Simulation summary

formula	space group	case	functional	remark	γ_surf [J m-2]
(0001) Al2ZnNi2 surface	P-3m1	14.6 Å film	HSE	doubtful: it includes the strain energy of another functional's geometry	1.7
(110) CoPd2K2S4 surface	Fmmm	10.5 Å film	GGA-PBEsol	-	0.8
(10-10) D019 GaFe3 surface	P63/mmc	8.8 Å film	GGA-PBEsol	-	2.0
(11-20) ScAcTeO6 surface	P312	8.0 Å film	r²SCAN	-	1.4
(100) HfTlS2F surface	P21/m	15.0 Å film	GGA-PBEsol	-	0.1
(100) ordered Ba0.75Sr0.25 surface	C2/m	12.2 Å film	PET-MAD-S 1.6 (machine-learned potential)	-	0.3
(001) AuPt surface	P4/nmm	8.1 Å film	EAM (force field)	-	0.2
(100) SrTe3 surface	P-421m	7.8 Å film	HISS	doubtful: it includes the strain energy of another functional's geometry	0.1
ScNi2B2C	I4/mmm	(100) surface, 10.0 Å film	HSE	doubtful: it includes the strain energy of another functional's geometry	2.5
(100) Y2Ge5 surface	Pmmn	7.8 Å film	r²SCAN+rVV10	doubtful: it includes the strain energy of another functional's geometry	1.1
(110) ZnNiTi4 surface	P4/mmm	8.4 Å film	r²SCAN	-	1.9
(001) Al2PdPt8 surface	C2/m	11.9 Å film	TM	doubtful: it includes the strain energy of another functional's geometry	2.4